Calculated properties

Q: What does r2SCAN give for the Ti4NbC4(201) surface (C2/m, No. 12)?
A: The surface energy γ is 2.36 J/m2.

Q: What does r2SCAN give for the (331) surface of Nd2Pt2O7 (Fd-3m) (remark: may be polar)?
A: The surface energy γ is 1.55 J/m2.